DFT results

gaseous SiEt2Cl2⁺, doublet, cation of: dichlorodiethylsilane | ωB97X-D3(BJ) | zero point energy (ZPE) 3.634 eV
an isolated pair of neutral Ti and Cd atoms, lowest electronic state found, head-on collision, by centre-of-mass energy | scalar-relativistic PBE0 (remark: not checked against measurements) | distance of closest approach at 1 eV 2.221 Å | distance of closest approach at 3 eV 1.993 Å | distance of closest approach at 10 eV 1.684 Å | distance of closest approach at 30 eV 1.388 Å | distance of closest approach at 100 eV 1.078 Å | distance of closest approach at 300 eV 0.826 Å
α-AlF3 [R-3c], interstitial W, in the growth that favours it most, with chemical potentials relative to the elements of 0 eV for W | r2SCAN with HSE06 band edges (remark: a lower state may be missing; not converged with the cell's size; not checked against measurements) | formation energy (charge 0, Fermi level at VBM) 10.67 eV | formation energy (charge -1, Fermi level at VBM) 19.72 eV
solid C8H5F15Si (SMILES CC[Si](C(F)(F)C(F)(F)F)(C(F)(F)C(F)(F)F)C(F)(F)C(F)(F)F), molecular solid, space group P212121, 4 formula units in the primitive cell | r2SCAN+rVV10//rev-vdW-DF2 (remark: the same calculation in rev-vdW-DF2 missed its lab check on differences between like compounds) | sublimation energy at 0 K without ZPE 91.4 kJ mol⁻¹ | sublimation enthalpy at 298 K, estimated as the static lattice energy magnitude minus 2RT 86.4 kJ mol⁻¹
amorphous In-Ga-Zn oxide (In:Ga:Zn = 5:1:6), O atom (bonded to 3 In and 1 Zn; 3.49 Å from the defect) at an O vacancy holding two H (charge 0; as two H on metals; the missing O was bonded to 1 In, 1 Ga and 1 Zn; nearest metals Zn at 1.9 Å, Ga at 1.9 Å, In at 2.3 Å, Zn at 3.4 Å and Zn at 3.5 Å) | r2SCAN (remark: such values missed their lab check; a learned potential made the glass) | ¹⁷O quadrupolar coupling constant C_Q -3.09 MHz | quadrupolar asymmetry parameter η_Q 0.37
bare Mo(110), Ga atom (bonded to 3 C, and to 3 Mo of the surface) of intact adsorbed GaEt3, coverage 0.89 per nm² | PBEsol ΔSCF on r2SCAN+rVV10 geometries (remark: its lab check passed, but had no case like this; its calibration, in a metal, may not carry over; at best metastable, as a reacted form is lower) | Ga 2p3/2 binding energy (referenced to the Fermi level, calibrated to one measured line) 1115.95 eV
amorphous phase of In-Ga-Zn-O with 1:2:1 cation stoichiometry, Zn atom (bonded to 4 O at 1.91 to 2.20 Å), quenched sample no. 2, free of defects | HSE06 on r2SCAN geometries (remark: such values missed their lab check; a learned potential made the glass) | ⁶⁷Zn quadrupole coupling C_Q (eQV_zz/h) 29.2 MHz
aqueous [Ru(C5H10NO2S)(H2O)3]²⁺, octahedral, doublet, ligand bound by 1 amine N, 1 carboxyl O and 1 thioether S; ligand, in any protonation state: L-methioninate | B3LYP-D4/C-PCM with 12 explicit outer waters | Ru–O(ligand carboxyl) bond distance (mean) 2.018 Å | average Ru–N(amino) bond distance 2.079 Å | mean bond length from Ru to the ligand's thioether S 2.352 Å | average Ru–OH₂ bond length 2.086 Å | number of H-bonds donated to outer-shell waters 8 | no. of H-bonds accepted from outer H₂O 2
wurtzite GaN with Ca on 4.17% of the cation sites and Ti on 4.17% of the cation sites, stress-free, one quasi-random Ga44Ca2Ti2N48 cell, lowest unconstrained path found for polarization reversal in 48 formula units | r2SCAN (remark: not checked against measurements) | ferroelectric switching energy barrier 101.9 meV per formula unit
low-density amorphous SiO₂, one Ar atom, static geometry at the minimum-energy site of one simulation cell, centre 3.52 Å from the closest atom of the guest-free glass, closest contact Ar···O = 3.52 Å | r2SCAN+rVV10 (remark: the glass is a bond-switching model) | net atomic charge on Ar (Bader) 0.00 e | maximum atomic displacement of the glass 0.01 Å | E_strain (glass) 0.00 eV
hydroxylated m-HfO₂(1̄11) with terminal and bridging OH coverages of 2.3 and 2.3 nm⁻², O atom (in C9H21O3Ti; bonded to C and Ti) of the adsorbed product of the step O-H* + Ti(OiPr)4 → O-Ti(OiPr)3* + iPrOH, θ = 0.76 nm⁻² | PBEsol ΔSCF on r2SCAN+rVV10 geometries (remark: its lab check passed, but had no case like this; the product may have lower forms) | O 1s BE (vs. E_vac of the adsorbate-free surface, one-point calibration to experiment) 536.42 eV | ΔE_B(O 1s) relative to the substrate line 1.07 eV
gaseous FeBr2(CO)⁻, quartet, anion of: dibromo(carbonyl)iron | ωB97X-D3(BJ) | zero point energy (ZPE) 0.241 eV | minimum harmonic frequency ω_min 46 cm^-1 | harmonic wavenumber of the highest-frequency mode 2032 cm^-1
EtOH adsorbed on bare Ge(100), with buckled dimers (p(2×2)), 0.78 intact molecules per nm² | r2SCAN+rVV10 | E_def(surface) 0.07 eV | adsorbate preparation energy 0.04 eV | interaction energy of adsorbate and substrate frozen in their adsorbed geometries -1.08 eV | ΔE_c,nl on adsorption (nonlocal dispersion term) -0.23 eV
interstitial O in amorphous In-Ga-Zn oxide (In:Ga:Zn = 1:1:2), at a site where it rests at charge 0 as a peroxide ion, with O bonded to Ga at 1.89 Å, Ga at 1.97 Å, and O bonded to Zn at 2.10 Å, In at 2.14 Å, Fermi level at the conduction band minimum, against ½O2 | HISS (remark: a learned potential made the glass; not checked against measurements, and a related check on crystals missed; one site in one model) | defect formation energy E^f[X^q] for q = 0 1.04 eV
interstitial B at the coincidence interface of tetragonal MoSi2(110) with β-Si3N4(0001), most stable interstitial configuration, interfacial area of 0.53 nm² per solute, 3:1 surface-cell matching, rotated 29.9°, strains of 3.1% and 2.8% applied to Si₃N₄ | r2SCAN (remark: not checked against measurements; an idealized interface, with no sites tried inside the Si3N4) | segregation energy from the MoSi₂ lattice interior, interstitial reference site (negative = stable segregation) -3.33 eV
clean (0001) facet of Ru, inhibitor layer of 1-hexyne (bound by BuCCH → C6H9* + ½ H2), 1.57 nm² supercell | r2SCAN+rVV10 (remark: this method missed its lab check on layers' densities and losses) | saturation packing density, limited by available sites or by a loss of over 2.0 eV in energy gain relative to the first molecule 6.3 molecules per nm²
S_Si substitutional defect at the (111) twin boundary in MnP-type NiSi, solute coverage of one atom per 1.14 nm² | r2SCAN (remark: not checked against measurements; the cut leaves faces that lie above the crystal's plain ones) | free-surface minus interface segregation energy per solute atom (Rice-Wang, negative = embrittling), with the solute at its as-cleaved surface site -1.38 eV | segregation-induced change in ideal work of fracture per unit area, solute staying at its as-cleaved site -0.19 J/m² | free-surface segregation energy ΔE_seg^FS in NiSi, relative to the solute on a substitutional bulk site, with the solute where cleavage leaves it (negative = segregation favored) -1.94 eV
charge-compensated Nd-doped tetragonal ZrO₂ (P42/nmc) with Nd on 6.25% of cation sites and vacancies on 1.56% of O sites, cell and ions relaxed to zero stress, single Zr₃₀Nd₂O₆₃ SQS cell | r2SCAN+rVV10 (remark: this method missed its lab check) | total energy difference with respect to the polar Pca2_1 polymorph -0.5 meV per formula unit
a-InGaZnO₄ cooled at a rate of 270 × 10¹² K/s, Zn atom (bonded to 4 O; to 5 O without the defect; 2.36 Å from the defect) at an O vacancy (charge +2; the missing O was bonded to 2 In and 2 Zn; nearest metals In at 2.4 Å, Zn at 2.4 Å, In at 2.4 Å, Zn at 2.5 Å and Zn at 3.2 Å) | HSE06 on r2SCAN geometries (remark: such values missed their lab check; a learned potential made the glass) | ⁶⁷Zn quadrupole coupling C_Q (eQV_zz/h) 20.7 MHz
4H-SiC(0001), with one OH on each top Si atom, Zr atom (in C8H26N4Zr; bonded to 4 N, and to 3 O of the surface) of reacted Zr(NMe2)4 (turned into C8H26N4Zr (with H2 from the slab, on O)), coverage 1.02 per nm² | r2SCAN+rVV10 (remark: an idealized termination; other products may be lower) | d_min(Zr–N) 2.07 Å | Zr-N bond length (max) 2.58 Å | shortest Zr–O_surf bond distance 2.06 Å | distance from Zr to the farthest surface O atom bonded to it 2.77 Å | vertical position with respect to the top non-H surface atom prior to adsorption 1.7 Å
HfN [Fm-3m], Al migration by the vacancy mechanism, on Hf's site, paired with a vacancy of Hf | r2SCAN | Bader charge on Al at the saddle point 2.43 e | magnetic moment of Al at the transition state 0.0 Bohr magnetons | V_rel (saddle point) 1.1 Å3 | shortest Al-N interatomic distance at the saddle point 1.89 Å
gas-phase reaction PF3 → PF2 + F | ωB97M-V//PBE0-D3(BJ) | ΔH_diss(298 K) of the bond 549.6 kJ mol⁻¹ | reaction Gibbs energy, Δ_rG, at T = 298 K and p = 1 bar 505 kJ mol⁻¹ | reaction Gibbs energy, Δ_rG, at T = 500 K and p = 1 bar 475 kJ mol⁻¹ | reaction Gibbs energy, Δ_rG, at T = 700 K and p = 1 bar 445 kJ mol⁻¹
CuAu-I ordered In₀.₅Ga₀.₅As [P4̄m2], indium vacancy, ordered alloy, ground-state structure in each charge state | DD-r2SCAN (remark: not checked against measurements) | ε(2−/1−) − E_v 0.48 eV | shift per unit pressure of the (-1/-2) defect level measured from the valence band edge, E_T − E_V 4 meV/GPa | linear pressure coefficient of E_CBM − ε(-1/-2) 96 meV/GPa
(202̄3) twin boundary of TaN in its WC-type structure | r2SCAN (remark: a lower structure may exist) | radius of the largest sphere that contains no nucleus 2.20 Å